First-principles data

We ran rev-vdW-DF2 on the band of the antisymmetric deformation of CH3 bonded to Si (6 modes per cell) at the reacting site before the step O-SiMe3* + HfCl4 → O-HfCl3* + SiMe3Cl (earlier: SiMe3(NMe2) binds at O-H and loses NMe2 as HNMe2) on α-cristobalite SiO2(101) with 4.9 single silanols per nm² (1.6 nm² cell) (remark: such values missed their lab check in r2SCAN+rVV10) and found that its mean harmonic wavenumber weighted by IR intensity is 1414 cm⁻¹. We ran r2SCAN+rVV10 on the band of the symmetric Hf-Cl stretch of Cl bonded to Hf (one mode per cell) at the reacting site after the step HfCl4 → HfCl3* + Cl* on WO3(001) (monoclinic, clean surface) (supercell cross-section 1.1 nm²) (remark: such values missed their lab check in r2SCAN+rVV10; the product may have lower forms; less sure, as it couples to atoms that were held) and found that its harmonic frequency is 391 cm⁻¹.